Computed values

compound; case; functional; remark; result
amorphous phase of In-Ga-Zn-O with 5:1:6 cation stoichiometry; "O atom (neighbours Zn at 1.99 Å (which has 4 O), Zn at 2.00 Å (5 O), Zn at 2.02 Å (5 O), In at 2.09 Å (2 O); 3.21 Å from the defect) at an O vacancy holding one H (charge 0; as H on metal; the missing O was bonded to 2 In and 2 Zn; nearest metals In at 1.6 Å, In at 2.1 Å, Zn at 2.3 Å, Zn at 3.1 Å and Zn at 3.5 Å)"; LAK on r2SCAN geometries; "a learned potential made the glass; it may ionize in a larger cell; this form is never the stable one in HSE06"; "net s spin on the atom (in its PAW sphere) 0.005 electrons; net p spin on the atom (in its PAW sphere) 0.061 electrons"
amorphous oxide of In and Zn in the atomic ratio 2:1; "In atom (neighbours O at 2.08, 2.12, 2.12, 2.14, 2.21 and 2.54 Å; nearest metal Zn at 3.20 Å; 4.69 Å from the defect) at an O vacancy holding one H (charge 0; as H on metal; the missing O was bonded to 2 In and 1 Zn; nearest metals In at 2.1 Å, In at 2.2 Å, Zn at 2.8 Å, In at 3.5 Å and Zn at 3.7 Å)"; HSE06 on r2SCAN geometries; "a learned potential made the glass; it may ionize in a larger cell; this form is never the stable one in HSE06"; "net s spin on the atom (in its PAW sphere) 0.002 electrons; net p spin on the atom (in its PAW sphere) 0.001 electrons; net d spin on the atom (in its PAW sphere) 0.000 electrons"
low-density amorphous InGaZnO4 (4.75 g/cm³); "O atom (neighbours In at 2.00 Å (which has 4 O), In at 2.02 Å (4 O); 1.95 Å from the defect) with the most spin in its sphere at an O vacancy holding one H (charge 0; as H on metal; the missing O was bonded to 3 In; nearest metals In at 2.2 Å, In at 2.3 Å, In at 2.4 Å, Zn at 3.2 Å and In at 3.7 Å)"; LAK on r2SCAN geometries; "a learned potential made the glass; it may ionize in a larger cell; this form is never the stable one in HSE06"; "net s spin on the atom (in its PAW sphere) 0.006 electrons; net p spin on the atom (in its PAW sphere) 0.187 electrons"
amorphous oxide of Ga and Zn in the atomic ratio 2:1; "H atom (neighbours Ga at 1.58 Å (which has 3 O); nearest O at 2.79 and 2.84 Å) at an O vacancy holding one H (charge 0; as H on metal; the missing O was bonded to 3 Ga; nearest metals Ga at 2.2 Å, Ga at 2.3 Å, Ga at 2.4 Å, Ga at 2.7 Å and Zn at 3.0 Å)"; LAK on r2SCAN geometries; "a learned potential made the glass; this form is never the stable one in HSE06"; net s spin on the atom (in its PAW sphere) 0.010 electrons
amorphous In-Ga-Zn oxide (In:Ga:Zn = 3:1:1); "In atom (neighbours O at 2.14, 2.17, 2.24, 2.26 and 2.28 Å; H at 1.83 Å; nearest metal Ga at 3.01 Å; 1.83 Å from the defect) at an O vacancy holding one H (charge 0; as H on metal; the missing O was bonded to 3 In; nearest metals In at 2.0 Å, In at 2.1 Å, In at 2.1 Å, Ga at 3.5 Å and In at 3.8 Å)"; DFT-r2SCAN; "a learned potential made the glass; it may ionize in a larger cell; this form is never the stable one in HSE06"; "net s spin on the atom (in its PAW sphere) 0.004 electrons; net p spin on the atom (in its PAW sphere) 0.006 electrons; net d spin on the atom (in its PAW sphere) 0.004 electrons"
amorphous phase of In-Ga-Zn-O with 4:2:3 cation stoichiometry; "In atom (neighbours O at 2.07, 2.12, 2.19, 2.26 and 2.37 Å; H at 2.06 Å; nearest metal Ga at 3.16 Å; 2.06 Å from the defect) at an O vacancy with one H 2.8 Å away (charge 0; as H on metal; the missing O was bonded to 2 In and 1 Ga; the metals nearest to the vacant site are Ga at 1.8 Å, Ga at 2.3 Å, In at 2.4 Å, Zn at 2.5 Å and In at 2.9 Å)"; HSE06 on r2SCAN geometries; "a learned potential made the glass; it may ionize in a larger cell; this form is never the stable one in HSE06"; "net s spin on the atom (in its PAW sphere) 0.005 electrons; net p spin on the atom (in its PAW sphere) 0.007 electrons; net d spin on the atom (in its PAW sphere) 0.005 electrons"
amorphous Ga2O3; "O atom (neighbours Ga at 1.87 Å (which has 5 O), Ga at 1.90 Å (5 O), Ga at 2.09 Å (4 O), Ga at 2.11 Å (5 O); 2.28 Å from the defect) at an O vacancy holding one H (charge 0; as H on metal; the missing O was bonded to 3 Ga; nearest metals Ga at 1.6 Å, Ga at 1.8 Å, Ga at 2.3 Å, Ga at 3.3 Å and Ga at 3.7 Å)"; DFT-r2SCAN; "a learned potential made the glass; this form is never the stable one in HSE06"; "net s spin on the atom (in its PAW sphere) 0.013 electrons; net p spin on the atom (in its PAW sphere) 0.056 electrons"
amorphous phase of In-Ga-Zn-O with 2:1:2 cation stoichiometry; "In atom (neighbours O at 2.10, 2.10, 2.12 and 2.13 Å; nearest metal Zn at 2.77 Å; 2.32 Å from the defect) with the most spin in its sphere at an O vacancy holding one H (charge 0; as H on metal; the missing O was bonded to 2 In and 1 Zn; nearest metals Zn at 1.8 Å, In at 2.2 Å, In at 2.3 Å, Zn at 2.9 Å and Ga at 3.5 Å)"; HSE06 on r2SCAN geometries; "a learned potential made the glass; it may ionize in a larger cell; this form is never the stable one in HSE06"; "net s spin on the atom (in its PAW sphere) 0.091 electrons; net p spin on the atom (in its PAW sphere) 0.060 electrons; net d spin on the atom (in its PAW sphere) 0.017 electrons"